First-principles data

PBE0-D4//rev-vdW-DF2 predicts that gaseous ZnCl2 in the saturated vapor over solid ZnCl2 (framework structure, space group Pna21, 4 formula units per primitive cell) (remark: the same calculation in rev-vdW-DF2 missed its lab check on differences between like compounds; melting and decomposition are ignored) has a mole fraction at the temperature giving a vapor pressure of 1 Torr of 0.99. rev-vdW-DF2 predicts that gaseous InC9H23N2O in the saturated vapor over solid In2(C7H17N2O)2(Me)4 (C7H17N2O has SMILES CN(C)CC([O-])CN(C)C) (molecular crystal, space group P-1, 1 formula unit per primitive cell, an ordered model of a disordered crystal) (remark: this method missed its lab check on differences between like compounds; melting and decomposition are ignored; this method overstates metal-organics' vapor pressures, on average over tenfold; a very soft mode may overstate the entropy and pressure; this functional's sublimation energies depend on the pseudopotentials) has a mole fraction at the temperature giving a vapor pressure of 1 Torr of 0.087. rev-vdW-DF2 gives gaseous BeCl2 in the saturated vapor over solid BeCl2 (chain structure, space group Ibam, 2 formula units per primitive cell) (remark: this method missed its lab check on differences between like compounds; melting and decomposition are ignored; this functional's sublimation energies depend on the pseudopotentials) a mole fraction at the temperature giving a vapor pressure of 1 Torr of 0.85. r2SCAN+rVV10//rev-vdW-DF2 gives gaseous Ga2(C2H6NO)2(Me)4 in the saturated vapor over solid Ga2(C2H6NO)2(Me)4 (C2H6NO has SMILES CN(C)[O-]) (molecular crystal, space group P21/c, 2 formula units per primitive cell) (remark: the same calculation in rev-vdW-DF2 missed its lab check on differences between like compounds; melting and decomposition are ignored) a mole fraction at the temperature giving a vapor pressure of 1 Torr of 1. rev-vdW-DF2 predicts that gaseous Ga2(C2H7N2)2H4 in the saturated vapor over solid Ga2(C2H7N2)2H4 (C2H7N2 has SMILES CN(C)[NH-]) (molecular crystal, space group Cc, 2 formula units per primitive cell) (remark: this method missed its lab check on differences between like compounds; melting and decomposition are ignored; this method overstates metal-organics' vapor pressures, on average over tenfold; this functional's sublimation energies depend on the pseudopotentials) has a mole fraction at the temperature giving a vapor pressure of 1 Torr of 1. r2SCAN+rVV10//rev-vdW-DF2 predicts that gaseous GaC2H8N in the saturated vapor over solid Ga3(NMe2)3H6 (molecular solid crystallizing in P21/c, primitive cell containing 4 formula units) (remark: the same calculation in rev-vdW-DF2 missed its lab check on differences between like compounds; melting and decomposition are ignored) has a mole fraction at the temperature giving a vapor pressure of 1 Torr of 1.5e-06. r2SCAN+rVV10//rev-vdW-DF2 predicts that gaseous ZrCl4 in the saturated vapor over solid ZrCl4 (chain structure, P2/c, Z = 2 (primitive cell)) (remark: the same calculation in rev-vdW-DF2 missed its lab check on differences between like compounds; melting and decomposition are ignored) has a mole fraction at the temperature giving a vapor pressure of 1 Torr of 1. PBE0-D4//rev-vdW-DF2 predicts that gaseous CuC5F6HN2 in the saturated vapor over solid Cu3(C5HF6N2)3 (C5HF6N2 has SMILES FC(F)(F)c1cc(C(F)(F)F)[n-]n1) (molecular crystal, space group P-1, 2 formula units per primitive cell) (remark: the same calculation in rev-vdW-DF2 missed its lab check on differences between like compounds; melting and decomposition are ignored; this method overstates metal-organics' vapor pressures, on average over tenfold; a very soft mode may overstate the entropy and pressure) has a mole fraction at the temperature giving a vapor pressure of 1 Torr of 1.9e-21. PBE0-D4//rev-vdW-DF2 gives gaseous AlC5H12N in the saturated vapor over solid Al2(C5H10N)2H4 (C5H10N has SMILES C1CC[N-]CC1) (molecular crystal, space group P21/c, 2 formula units per primitive cell) (remark: the same calculation in rev-vdW-DF2 missed its lab check on differences between like compounds; melting and decomposition are ignored; this method overstates metal-organics' vapor pressures, on average over tenfold; a very soft mode may overstate the entropy and pressure) a mole fraction at the temperature giving a vapor pressure of 1 Torr of 1.8e-12. rev-vdW-DF2 gives gaseous ZnC8H19NO in the saturated vapor over solid Zn2(C6H14NO)2(Et)2 (C6H14NO has SMILES CC([O-])CCN(C)C) (molecular crystal, space group P-1, 2 formula units per primitive cell) (remark: this method missed its lab check on differences between like compounds; melting and decomposition are ignored; this method overstates metal-organics' vapor pressures, on average over tenfold; the volume may be wrong, to judge by measurements; this functional's sublimation energies depend on the pseudopotentials) a mole fraction at the temperature giving a vapor pressure of 1 Torr of 0.020. PBE0-D4//rev-vdW-DF2 predicts that gaseous W2Br8S2 in the saturated vapor over solid W2Br8S2 (molecular crystal, space group P21/c, 2 formula units per primitive cell) (remark: the same calculation in rev-vdW-DF2 missed its lab check on differences between like compounds; melting and decomposition are ignored; the crystal's vibrations may need more k-points) has a mole fraction at the temperature giving a vapor pressure of 1 Torr of 1.1e-07. rev-vdW-DF2 gives gaseous Be(BH4)2 in the saturated vapor over solid Be(BH4)2 (chain structure, I41cd, Z = 8 (primitive cell)) (remark: this method missed its lab check on differences between like compounds; melting and decomposition are ignored; this functional's sublimation energies depend on the pseudopotentials) a mole fraction at the temperature giving a vapor pressure of 1 Torr of 1. PBE0-D4//rev-vdW-DF2 predicts that gaseous NbOCl3 in the saturated vapor over solid NbOCl3 (chain structure, P$\bar{4}$21m, Z = 4 (primitive cell)) (remark: the same calculation in rev-vdW-DF2 missed its lab check on differences between like compounds; melting and decomposition are ignored; the crystal's vibrations may need more k-points) has a mole fraction at the temperature giving a vapor pressure of 1 Torr of 1. rev-vdW-DF2 gives gaseous In2(OtBu)6 in the saturated vapor over solid In2(OtBu)6 (molecular crystal, space group P-1, 1 formula unit per primitive cell, an ordered model of a disordered crystal) (remark: this method missed its lab check on differences between like compounds; melting and decomposition are ignored; this method overstates metal-organics' vapor pressures, on average over tenfold; a very soft mode may overstate the entropy and pressure; this functional's sublimation energies depend on the pseudopotentials) a mole fraction at the temperature giving a vapor pressure of 1 Torr of 1. PBE0-D4//rev-vdW-DF2 predicts that gaseous CuC7H12N3 in the saturated vapor over solid Cu2(C7H12N3)2 (C7H12N3 has SMILES C1CN=C2[N-]CCCN2C1) (molecular crystal, space group P21/c, 2 formula units per primitive cell) (remark: the same calculation in rev-vdW-DF2 missed its lab check on differences between like compounds; melting and decomposition are ignored; this method overstates metal-organics' vapor pressures, on average over tenfold; a very soft mode may overstate the entropy and pressure) has a mole fraction at the temperature giving a vapor pressure of 1 Torr of 2.2e-14. r2SCAN-D4//rev-vdW-DF2 predicts that gaseous Zn2(C10H24N3O)2(Et)2 in the saturated vapor over solid Zn2(C10H24N3O)2(Et)2 (C10H24N3O has SMILES CN(C)CC([O-])(CN(C)C)CN(C)C) (molecular crystal, space group P-1, 1 formula unit per primitive cell) (remark: the same calculation in rev-vdW-DF2 missed its lab check on differences between like compounds; melting and decomposition are ignored; this method overstates metal-organics' vapor pressures, on average over tenfold) has a mole fraction at the temperature giving a vapor pressure of 1 Torr of 0.080.